Calculated properties

| crystal | space group | case | method | average volume per atom [Å³ per atom] |
|---|---|---|---|---|
| ordered ScTe0.5S0.5 | P63/mmc | (0001) plane strained biaxially by -1.2% | OFR2 | 20.3 |